Simulation summary

MACE-MPA-0 (machine-learned potential) gives PbSi<sub>2</sub>Ge<sub>3</sub> (space group Imm2) an atomic volume of 24.5 Å^3/atom.
DFT (PBEsol) gives BAlAsSb (space group P3m1) an atomic volume of 20.4 Å^3/atom.
PET-OMat-S (machine-learned potential) gives Sn<sub>2</sub>GeSi (space group R3m) an atomic volume of 29.0 Å^3/atom.
DFT (PBEsol) gives Pb2SnSiO6 (space group R-3) an atomic volume of 11.7 Å^3/atom.
PET-OMat-S (machine-learned potential) predicts that NiLiOS (space group R3m) (remark: doubtful: it relaxed to a cell whose proportions differ from the given one's by over 8%) has an atomic volume of 11.9 Å^3/atom.
DFT (PBE) gives W<sub>2</sub>Nb (space group Fmmm) an atomic volume of 16.7 Å^3/atom.
rev-vdW-DF2 predicts that Sn3GeO4 (space group I4mm) has an atomic volume of 17.0 Å^3/atom.
SevenNet-0 (machine-learned potential) predicts that NbTaLi<sub>2</sub>O<sub>6</sub> (space group R-3) has an atomic volume of 11.0 Å^3/atom.